Simulation summary

CH3C(C)CH3* dissociation to CH3C(C)CH2* + H* at the (111) surface of iridium | rev-vdW-DF2 (remark: this method missed its lab check) | activation barrier relative to the adsorbed reactant 0.75 eV
the reaction RuCl* → Ru* + Cl* on Ru(0001) | optB88-vdW//rev-vdW-DF2 (remark: the same calculation in rev-vdW-DF2 missed its lab check) | activation barrier relative to the adsorbed reactant 0.47 eV
the reaction SiCl2* → SiCl* + Cl* on Si-terminated tetragonal WSi2(112) | r²SCAN+rVV10//rev-vdW-DF2 (remark: the same calculation in rev-vdW-DF2 missed its lab check) | activation barrier relative to the adsorbed reactant 0.36 eV | E_a,app (from the gas-phase reactant) -2.26 eV
CH3CH* dissociation to CH3C* + H* at the (111) surface of copper | RPBE//rev-vdW-DF2 | activation barrier relative to the adsorbed reactant 0.79 eV
the reaction Al(CH3)Cl* → Al(CH3)* + Cl* on Rh(211) | optB88-vdW//rev-vdW-DF2 (remark: the same calculation in rev-vdW-DF2 missed its lab check) | activation barrier relative to the adsorbed reactant 0.15 eV
decomposition of adsorbed CH3C(C)O to adsorbed CH3CO and adsorbed atomic carbon on the Co(0001) surface | rev-vdW-DF2 (remark: this method missed its lab check) | activation barrier relative to the adsorbed reactant 0.78 eV
reaction (Cp)* → CHCHCHCHCH* on Si-terminated NiSi2(111) | RPBE//rev-vdW-DF2 | activation barrier relative to the adsorbed reactant 1.88 eV
decomposition of chemisorbed or physisorbed CHNH to surface-bound HCN and H on Ni/Si-terminated NiSi(111) | r²SCAN+rVV10//rev-vdW-DF2 (remark: the same calculation in rev-vdW-DF2 missed its lab check) | activation barrier relative to the adsorbed reactant 1.57 eV
reaction PF* → F* + P* on Mo/N-terminated β-Mo2N(001) | r²SCAN+rVV10//rev-vdW-DF2 (remark: the same calculation in rev-vdW-DF2 missed its lab check; the saddle is mainly another motion than the bond's breaking) | activation barrier relative to the adsorbed reactant 0.40 eV
reaction AlH3(N(CH3)3)* → AlH2(N(CH3)3)* + H* on Al-terminated θ-CuAl2(001) precovered with 1.1 acac per nm², 1.83 nm² cell, acac: acetylacetonate | RPBE//rev-vdW-DF2 | activation barrier relative to the adsorbed reactant 0.60 eV | E_a,app (from the gas-phase reactant) -0.18 eV
BBr3* dissociation to BBr2* + Br* at the (111) surface of molybdenum | rev-vdW-DF2 (remark: this method missed its lab check; a reactant or product has no intact minimum) | activation barrier relative to the adsorbed reactant 0.01 eV | E_a,app (from the gas-phase reactant) -3.03 eV
surface reaction TiNBr3(ads) → TiBr3(ads) + N(ads) on TiN(100) with mixed N/Ti termination | r²SCAN+rVV10//rev-vdW-DF2 (remark: the same calculation in rev-vdW-DF2 missed its lab check; the saddle has no imaginary mode on a rigid slab) | activation barrier relative to the adsorbed reactant 2.72 eV
scission of surface-bound AlH(CH3)Cl into surface-bound AlHCl and CH3 on the Al/Rh termination of RhAl(110) | rev-vdW-DF2 (remark: this method missed its lab check) | activation barrier relative to the adsorbed reactant 0.66 eV | E_a,app (from the gas-phase reactant) -2.00 eV
scission of surface-bound Al(CH3)3 into surface-bound Al(CH3)2 and CH3 on the Al/Sc termination of Al3Sc(111) | r²SCAN+rVV10//rev-vdW-DF2 (remark: the same calculation in rev-vdW-DF2 missed its lab check) | activation barrier relative to the adsorbed reactant 0.16 eV | E_a,app (from the gas-phase reactant) -0.99 eV
the reaction CH3C(CH3)NCH* → CH3C(CH2)NCH* + H* on Si-terminated CoSi2(111) | rev-vdW-DF2 (remark: this method missed its lab check) | activation barrier relative to the adsorbed reactant 0.99 eV
MoO(OH)_ads → MoO2_ads + H_ads on silicon-terminated tetragonal MoSi2(112) | r²SCAN+rVV10//rev-vdW-DF2 (remark: the same calculation in rev-vdW-DF2 missed its lab check) | activation barrier relative to the adsorbed reactant 1.13 eV